Simulation summary

HSE06 run on MgZnV2O6 (Amm2), ++− spin pattern (remark: doubtful: the k-mesh, or the interpolation on it, may be too coarse) finished: energy relative to the parallel start = -0.607 meV per V atom
B3PW91 run on La2TaNbO8 (P-1), using the Lu2TaNbO8 cell parameters finished: theoretical band gap = 5.56 eV
AM05 run on Al4NP2Sb (Ima2) finished: density of states within about 0.4 eV of the Fermi level = 0.226 states/eV per atom
PBEsol run on Na4Si3Ge (Pmm2) finished: formation energy = 0.01 eV/atom
SevenNet-0 (machine-learned potential) run on Mn3PtNi4 (I4/mmm) (remark: doubtful: it relaxed to a cell whose proportions differ from the given one's by over 8%) finished: formation energy = -0.12 eV/atom
r2SCAN run on Cd2NF (Fd-3m), using the Ca2NF cell parameters finished: density of states within about 0.4 eV of the Fermi level = 0.260 states/eV per atom
r2SCAN run on Au2InAsSe4 (I-4) finished: volume = 27.5 Å³/atom
HISS run on BaSrPb (P4/nmm) finished: theoretical smallest direct gap = 0.533 eV, hole mass (harmonic mean over directions) = 0.245 m_e, shear modulus (Hill average) = 13.50 GPa, Young's modulus (Hill average) = 33.79 GPa, elastic constant C11 = 44.49 GPa, elastic constant C12 = 3.67 GPa
r2SCAN+D3(BJ) run on TiNb3S8 (P-3m1), biaxially strained by -3% in the (0001) plane, cell otherwise fixed finished: mean distance to the nearest neighbour = 2.422 Å, shortest distance from Ti to its first shell of neighbours = 2.405 Å, longest distance from Ti to its first shell of neighbours = 2.405 Å
OFR2 run on Ta2Ag3 (I4/mmm) finished: volume = 16.9 Å³/atom
evGW@r2SCAN run on Cs2PbTe2 (Ibam) finished: theoretical smallest direct gap = 2.816 eV
PBEsol run on Na2UO3 (C2/m) finished: density = 6.553 g/cm³, mean distance to the nearest neighbour = 2.305 Å, lattice constant a = 5.961 Å, lattice constant b = 10.21 Å, lattice constant c = 5.894 Å, β of the conventional cell = 110.2 °